Computed values

h-BN monolayer, free-standing, with a 21.8° tilt grain boundary of 5- and 7-membered rings with like-atom N-N bonds, and one Mn atom, where it lands from below
functional: r²SCAN+rVV10
Bader charge of Mn: 0.05 e
Hirshfeld magnetic moment of Mn: 5.01 Bohr magnetons
total spin moment of the cell: 5 Bohr magnetons
shortest Mn–B distance d_min: 3.57 angstrom
shortest Mn–N distance d_min: 3.58 angstrom

hafnium nitride (Fm3̄m, No. 225), Mn-for-N substitution
functional: r2SCAN
Bader charge on Mn: -1.86 e
local magnetic moment on Mn: 0.0 Bohr magnetons
relaxation volume: 12.2 Å^3
closest Mn-Hf contact: 2.31 angstrom

Al3Sc (Pm-3m), Mn on Al's site
functional: r2SCAN
Bader charge on Mn: -0.40 e
local magnetic moment on Mn: 3.62 Bohr magnetons
relaxation volume: 0.9 Å^3
closest Mn-Al contact: 2.82 angstrom
closest Mn-Sc contact: 2.94 angstrom

titanium nitride (Fm3̄m, No. 225), Mn-for-N substitution
functional: r2SCAN
Bader charge on Mn: -0.58 e
local magnetic moment on Mn: 0.0 Bohr magnetons
relaxation volume: 10.1 Å^3
closest Mn-Ti contact: 2.09 angstrom
closest Mn-N contact: 2.18 angstrom